Simulation summary

Calculations on an aluminum substitutional on hafnium next to a strontium substitutional on hafnium in monoclinic HfO₂ (lowest formation energy configuration for each q) with hybrid DFT (HSE06) (remark: not checked against measurements) yield a ΔE_form at ε_vol = -1.5% (hydrostatic), q = -3, E_F at VBM of 228 meV, a ΔE_form at ε_vol = +1.5% (hydrostatic), q = -3, E_F at VBM of -186 meV, a strain-induced shift in formation energy under -2% in-plane biaxial strain on (001), q = -3, E_F = E_VBM of 447 meV, a strain-induced shift in formation energy under +2% in-plane biaxial strain on (001), q = -3, E_F = E_VBM of -388 meV, a ΔE^f (q = -3, E_F = E_v, σ ∥ [100], ε = -1%) of 184 meV and a ΔE^f (q = -3, E_F = E_v, σ ∥ [100], ε = +1%) of -186 meV.